Computed values

Task: estimate the r²SCAN result for Zr2HfSe6 (P-3m1).
Answer: r2SCAN-calculated ε_inf 9.47

Task: estimate the r²SCAN result for Sb2Se2S (Pnma).
Answer: r2SCAN-calculated ε_inf 12.58

Task: estimate the r²SCAN result for Ba2YB2O6Cl (P21/m).
Answer: r2SCAN-calculated ε_inf 3.11

Task: estimate the r²SCAN result for Bi2Si3O9 (P63/m).
Answer: r2SCAN-calculated ε_inf 3.44

Q: What does r²SCAN give for HfBaSe3 (P-1)?
A: The r2SCAN-calculated ε_inf is 10.03.

Task: estimate the r²SCAN result for ZnRbCl3 (P21).
Answer: r2SCAN-calculated ε_inf 2.34

Task: estimate the r²SCAN result for C6Te2F12 (P21/c).
Answer: r2SCAN-calculated ε_inf 2.55

Q: What does r²SCAN give for CO2 (P42/mnm)?
A: The r2SCAN-calculated ε_inf is 1.93.

Task: estimate the r²SCAN result for cubic TiPbO3.
Answer: r2SCAN-calculated ε_inf 7.58
In the lab, TiPbO3 (P4mm) shows an electronic permittivity of 6.25.

Q: What does r²SCAN give for olivine-type Mg2SiSe4?
A: The r2SCAN-calculated ε_inf is 5.48.

Task: estimate the r²SCAN result for WSrBa2O6 (C2/m).
Answer: r2SCAN-calculated ε_inf 4.12

Q: What does r²SCAN give for BiYTe3 (R3m)?
A: The r2SCAN-calculated ε_inf is 12.95.

Q: What does r²SCAN give for K2SiAs2 (Ibam)?
A: The r2SCAN-calculated ε_inf is 5.62.

Q: What does r²SCAN give for CuLaOTe (P4/nmm)?
A: The r2SCAN-calculated ε_inf is 8.00.

Q: What does r²SCAN give for melilite-type ZnCa2Ge2O7?
A: The r2SCAN-calculated ε_inf is 3.13.

Task: estimate the r²SCAN result for Sr2SeBr2 (P-3m1).
Answer: r2SCAN-calculated ε_inf 3.49

Q: What does r²SCAN give for Rb2TeO3 (C2/m)?
A: The r2SCAN-calculated ε_inf is 2.61.

Task: estimate the r²SCAN result for Bi2Si2O7 (C2/m).
Answer: r2SCAN-calculated ε_inf 3.97

Q: What does r²SCAN give for Cd2P2O7 (C2/c)?
A: The r2SCAN-calculated ε_inf is 3.02.

Task: estimate the r²SCAN result for LaGeSe3 (P21/c).
Answer: r2SCAN-calculated ε_inf 7.76

Q: What does r²SCAN give for CuPrS2 (P21/c)?
A: The r2SCAN-calculated ε_inf is 8.58.

Q: What does r²SCAN give for GaSiO3 (C2/c)?
A: The r2SCAN-calculated ε_inf is 3.74.

Task: estimate the r²SCAN result for CNSOF5 (Pnma).
Answer: r2SCAN-calculated ε_inf 2.06

Q: What does r²SCAN give for Ag3SbS4 (Pmn21)?
A: The r2SCAN-calculated ε_inf is 7.95.

Task: estimate the r²SCAN result for defect chalcopyrite Ga2HgSe4.
Answer: r2SCAN-calculated ε_inf 7.61

Q: What does r²SCAN give for Zn3HgTe4 (Pmn21)?
A: The r2SCAN-calculated ε_inf is 8.61.

Q: What does r²SCAN give for HfK2F6 (C2/c)?
A: The r2SCAN-calculated ε_inf is 2.22.

Q: What does r²SCAN give for AgC6O2N2H5S (P21/c)?
A: The r2SCAN-calculated ε_inf is 3.52.

Q: What does r²SCAN give for scheelite-type MoSrO4?
A: The r2SCAN-calculated ε_inf is 3.46.

Q: What does r²SCAN give for Mg2Ge2As3P (C2)?
A: The r2SCAN-calculated ε_inf is 9.51.

Q: What does r²SCAN give for AlGa2AsTe3 (P1)?
A: The r2SCAN-calculated ε_inf is 9.41.

Q: What does r²SCAN give for Zn2CaSe3 (Cc)?
A: The r2SCAN-calculated ε_inf is 5.45.